With r²SCAN, we obtain for tetragonal AuCuPt4 (P4/mmm, no. 123) a dNN(Pt–Cu) of 2.64 Å, a nearest-neighbour Au–Au distance of 2.77 Å and a nearest-neighbour Pt–Pt distance of 2.77 Å. With r²SCAN, we obtain for monoclinic RuTeSe (P2_1/c, no. 14) a dNN(Ru–Se) of 2.51 Å and a dNN(Ru–Te) of 2.59 Å. With r2SCAN+rVV10, we obtain for monoclinic InSr3P (C2/m, no. 12) a nearest-neighbour In–In distance of 2.88 Å and a dNN(Sr–P) of 2.95 Å. With r²SCAN, we obtain for orthorhombic PtPd3V (Cmcm, no. 63) a dNN(Pd–Pt) of 2.70 Å and a dNN(V–Pd) of 2.72 Å. With r2SCAN+rVV10, we obtain for triclinic C12H9BrCl3NO (P-1, no. 2) a dNN(H–N) of 1.01 Å, a dNN(H–O) of 1.01 Å, a dNN(C–H) of 1.08 Å, a dNN(C–O) of 1.34 Å, a nearest-neighbour C–C distance of 1.38 Å and a dNN(C–Cl) of 1.72 Å. With r2SCAN+U, we obtain for trigonal ULiRbBr6 (P-31c, no. 163) a dNN(Li–Br) of 2.78 Å, a dNN(U–Br) of 2.80 Å and a dNN(Rb–Br) of 3.45 Å. Calculations on Ca6Ga2Sb (Immm) with r²SCAN yield a nearest-neighbour Ga–Ga distance of 2.53 Å, a dNN(Ca–Ga) of 3.03 Å and a dNN(Ca–Sb) of 3.26 Å. Calculations on TiNbPd (P-3m1) with r²SCAN yield a dNN(Ti–Pd) of 2.68 Å and a dNN(Ti–Nb) of 2.71 Å. With r2SCAN+rVV10, we obtain for KLiIrBr6 (P-31c) a dNN(Ir–Br) of 2.48 Å, a dNN(Li–Br) of 2.66 Å and a dNN(K–Br) of 3.20 Å. Calculations on rhombohedral ScLiNa2Br6 (R3, no. 146) with r2SCAN+rVV10 yield a dNN(Sc–Br) of 2.64 Å, a dNN(Li–Br) of 2.66 Å and a dNN(Na–Br) of 2.87 Å. Calculations on monoclinic NpAgTl2S4 (P2/m, no. 10) with r²SCAN yield a dNN(Np–S) of 2.55 Å, a dNN(Ag–S) of 2.66 Å and a dNN(Tl–S) of 3.09 Å. Calculations on tetragonal Al4Pt3PdSr2 (P-4m2, no. 115) with r²SCAN yield a dNN(Pd–Al) of 2.52 Å, a dNN(Pt–Al) of 2.52 Å and a dNN(Sr–Pd) of 3.31 Å. Calculations on Y6Sb5Te (C2/m) with r2SCAN+rVV10 yield a dNN(Y–Sb) of 3.04 Å and a dNN(Y–Te) of 3.13 Å. Calculations on TaWGe (P-62m) with r²SCAN yield a dNN(W–Ge) of 2.49 Å and a dNN(Ta–Ge) of 2.72 Å. Calculations on SrYAg (I4mm) with r²SCAN yield a dNN(Y–Ag) of 3.04 Å and a dNN(Sr–Ag) of 3.44 Å. With r2SCAN+U, we obtain for triclinic FeCr3P6O24 (P1, no. 1) a dNN(P–O) of 1.51 Å, a dNN(Cr–O) of 1.79 Å and a dNN(Fe–O) of 1.96 Å. With r²SCAN, we obtain for tetragonal Sn3Sc4La2O2 (I4/mmm, no. 139) a dNN(Sc–O) of 2.23 Å, a dNN(La–O) of 2.72 Å and a dNN(Sc–Sn) of 2.98 Å. With r2SCAN+rVV10, we obtain for triclinic C32H36Al2Cl2CrN2S2 (P-1, no. 2) a dNN(Al–Cl) of 2.32 Å. With r²SCAN, we obtain for Ni6CuZn3 (P21/m) a dNN(Ni–Zn) of 2.44 Å, a nearest-neighbour Ni–Ni distance of 2.45 Å and a dNN(Ni–Cu) of 2.47 Å. Calculations on Sr3Mg9Ag2 (Immm) with r²SCAN yield a dNN(Mg–Ag) of 2.86 Å, a nearest-neighbour Mg–Mg distance of 2.92 Å, a dNN(Sr–Mg) of 3.47 Å and a dNN(Sr–Ag) of 3.51 Å. Calculations on monoclinic CeNaSiS4 (P2_1/m, no. 11) with r²SCAN yield a dNN(Si–S) of 2.09 Å, a dNN(Ce–S) of 2.83 Å and a dNN(Na–S) of 2.93 Å. Calculations on monoclinic Co3P4O14 (P2_1/c, no. 14) with r2SCAN+U yield a dNN(P–O) of 1.51 Å and a dNN(Co–O) of 1.91 Å. With r²SCAN, we obtain for monoclinic K3VO10S2 (P2_1, no. 4) a dNN(S–O) of 1.45 Å, a dNN(V–O) of 1.62 Å and a dNN(K–O) of 2.69 Å. Calculations on monoclinic Th(SO4)2·9H2O (P2_1/m, no. 11) with r2SCAN+rVV10 yield a dNN(H–O) of 0.97 Å, a dNN(S–O) of 1.48 Å and a dNN(Th–O) of 2.41 Å.